Simulation summary

At the LDA level, Ir₄Sb₄Se₃S (space group No. 146) (remark: doubtful: it includes the strain energy of another functional's geometry) shows an E_mix (ref. IrSbSe and IrSbS, both P213) of 8.426 meV per atom.